Compound, Space group, System, Method, Computed E_g [eV]
Cl4 I2 K2 Te1, No. 139, -, DD-RSH-CAM, 2.95
Cu1 Ga1 P2 Se6, No. 163, cell parameters taken from AgGaP2Se6, evGW@r2SCAN, 1.15
O2 W1, No. 141, -, HSE06+D3(BJ), 0.00
Al2 C2 Mo5 N1, No. 166, -, WC, 0.00